Computed values

[r²SCAN, averaged at 300 K] silver gold chloride AgAuCl2 (Pccm, orthorhombic): ⟨mh*⟩ = 0.51 m0
[r²SCAN+D4, averaged at 300 K] HfS2Se (Pm, monoclinic): ⟨mh*⟩ = 1.50 m0
[r²SCAN+rVV10, averaged at 300 K] NaZnScTe3 (Cmcm): ⟨mh*⟩ = 0.48 m0
[a calculation of effective masses (r²SCAN on HSE06's structure, without spin-orbit coupling)] Cd2LaO6Sb (R3, rhombohedral): ⟨mh*⟩ = 4.16 m0, conduction-band density of states effective mass = 0.34 m0, minimum directional electron effective mass = 0.33 m0, effective electron mass mn* in the direction of largest mass = 0.36 m0, energy separation to the next conduction band at the CBM = 2.88 eV, m*_DOS,h = 13.26 m0
[a calculation of effective masses (r²SCAN on HSE06+D3's structure, without spin-orbit coupling)] BrLuSe (Pmmn, orthorhombic): ⟨mh*⟩ = 0.68 m0, conduction-band density of states effective mass = 1.01 m0, minimum directional electron effective mass = 0.44 m0, effective electron mass mn* in the direction of largest mass = 1.12 m0, energy separation to the next conduction band at the CBM = 0.95 eV, m*_DOS,h = 1.74 m0
[a calculation of effective masses (r²SCAN on HSE06's structure, without spin-orbit coupling)] Cu3NbS2Se2 (Cmm2, orthorhombic): ⟨mh*⟩ = 0.94 m0, conduction-band density of states effective mass = 2.16 m0, minimum directional electron effective mass = 1.07 m0, effective electron mass mn* in the direction of largest mass = 1.30 m0, energy separation to the next conduction band at the CBM = 0.74 eV, m*_DOS,h = 1.31 m0
[r²SCAN+rVV10, averaged at 300 K] indium chromium sulfide InCrS3 (R3c, rhombohedral): ⟨mh*⟩ = 2.60 m0
[r²SCAN+rVV10, averaged at 300 K] CsTlI3 (R-3): ⟨mh*⟩ = 0.62 m0
[a calculation of effective masses (r²SCAN on HSE06's structure, without spin-orbit coupling)] copper thiophosphate (Pmn21, orthorhombic): ⟨mh*⟩ = 1.10 m0, conduction-band density of states effective mass = 1.74 m0, minimum directional electron effective mass = 0.39 m0, effective electron mass mn* in the direction of largest mass = 2.68 m0, energy separation to the next conduction band at the CBM = 0.38 eV, m*_DOS,h = 1.32 m0
[r²SCAN, averaged at 300 K] cesium tin bromide CsSn2Br5 (I4/mcm, tetragonal): ⟨mh*⟩ = 3.465 m0
[r²SCAN, averaged at 300 K] Li4Mn2CuAs3 (P63/mmc): ⟨mh*⟩ = 0.31 m0
[r²SCAN+rVV10, averaged at 300 K] PbIn2Se4 (Cccm): ⟨mh*⟩ = 1.03 m0
[r²SCAN+rVV10, averaged at 300 K] ordered MnSe0.75S0.25 (R-3m, rhombohedral): ⟨mh*⟩ = 0.39 m0
[r²SCAN+rVV10, averaged at 300 K] thallium indium chloride TlInCl2 (Amm2, orthorhombic): ⟨mh*⟩ = 0.45 m0
[r²SCAN+rVV10, averaged at 300 K] ordered Ga0.5Al0.5Se (R3m, rhombohedral): ⟨mh*⟩ = 0.46 m0
[r²SCAN+rVV10, averaged at 300 K] thallium tin sulfide Tl2Sn2S3 (C2/c, monoclinic): ⟨mh*⟩ = 0.77 m0
[a calculation of effective masses (r²SCAN on HSE06+D3's structure, without spin-orbit coupling)] Cu3I7Se2Sn4 (P3m1, trigonal): ⟨mh*⟩ = 0.32 m0, conduction-band density of states effective mass = 0.58 m0, minimum directional electron effective mass = 0.41 m0, effective electron mass mn* in the direction of largest mass = 32.82 m0, energy separation to the next conduction band at the CBM = 0.51 eV, m*_DOS,h = 0.39 m0
[r²SCAN, averaged at 300 K] Na3As-type sodium phosphide: ⟨mh*⟩ = 2.113 m0
[r²SCAN+rVV10, averaged at 300 K] GeSe4Sr2 (Ama2, orthorhombic): ⟨mh*⟩ = 1.53 m0
[r²SCAN, averaged at 300 K] magnesium manganese arsenide MgMn2As2 (P-3m1, trigonal): ⟨mh*⟩ = 0.69 m0
[r²SCAN+rVV10, averaged at 300 K] rubidium tin bromide (R3c, rhombohedral): ⟨mh*⟩ = 0.58 m0
[r²SCAN+U+rVV10, averaged at 300 K] cesium mercury manganese chloride Cs2HgMnCl6 (Fm-3m, cubic): ⟨mh*⟩ = 0.59 m0
[r²SCAN+rVV10, averaged at 300 K] barium magnesium telluride BaMgTe2 (R-3m, rhombohedral): ⟨mh*⟩ = 0.41 m0
[r²SCAN+rVV10, averaged at 300 K] Zr2Ni2GaSb (P-4m2): ⟨mh*⟩ = 0.32 m0